Computed values

We ran HSE06 hybrid DFT on the Ga-vacancy pair (GaZn–VZn) in zinc monoxide (charge +1, spin 1, about Cs symmetry, nucleus: Zn with 4 O at 1.94 to 2.00 Å, 2.0 Å from the atom with the most spin, mean of 2 alike, the higher in isotropic coupling's size of 2 such) (remark: the isotropic part lacks core polarization) and found that its ⁶⁷Zn isotropic hyperfine interaction A_iso is -9.90 MHz and its ⁶⁷Zn anisotropic hyperfine constant b (A∥ = a + 2b) is -0.97 MHz.
We ran DD-PBE0 on HSE06 geometries on Sn on In's site next to a vacancy of Zn in InGaZnO4 (space group P2/m) (Ga and Zn ordered in rows, charge 0, spin 1/2, on the In site with 6 O at a mean 2.19 Å, about C1 symmetry, nucleus: Zn with 4 O at 1.97 to 1.99 Å, 1.99 Å from the atom with the most spin) (remark: this charge is never the stable one; the isotropic part lacks core polarization) and found that its ⁶⁷Zn isotropic hyperfine interaction A_iso is -15.6 MHz and its ⁶⁷Zn anisotropic hyperfine constant b (A∥ = a + 2b) is -1.13 MHz.